Calculated properties

compound  case  functional  closest approach of the molecule's Hf to any inhibitor H atom [Å]  elevation of the precursor's Hf above the highest non-hydrogen atom of the undisturbed layer [Å]  Bader charge of the adsorbate [e]
clean (110) facet of W  tetrakis(dimethylamido)hafnium adsorbed on a full inhibitor layer of butylphosphonic acid (bound by BuPO3H2 → PC4H10O3* + ½ H2; 5.4 per nm²), 1.48 nm² surface unit cell  r²SCAN+rVV10  3.14  3.0  0.02
clean (0001) facet of Ru  HfCl4 adsorbed on a full inhibitor layer of 3-hexyne (bound by hexyne → C6H9* + ½ H2; 3.2 per nm²), 1.57 nm² surface unit cell  r²SCAN+rVV10  2.84  2.5  -0.01
clean (111) facet of Cu  trichloro(cyclopentadienyl)hafnium adsorbed on a full inhibitor layer of aniline (bound by aniline → C6H6N* + ½ H2; 5.4 per nm²), less one molecule per cell,, 1.48 nm² surface unit cell  r²SCAN+rVV10  3.13  3.8  0.00